DFT results

Task: estimate the DFT-HSE06 result for As-on-Ga substitution close to the Al2O3/In0.5Ga0.5As(001) interface, In0.5Ga0.5As cation-terminated (in the In0.5Ga0.5As layer, 9.3 Å from its lower cation-terminated (001) boundary with Al2O3 (interface 2)) (remark: one site in one model; this method missed its lab check).
Answer: transition level above valence band of In0.5Ga0.5As (+2/+1) 0.14 eV and transition level above valence band of In0.5Ga0.5As (+1/0) 0.45 eV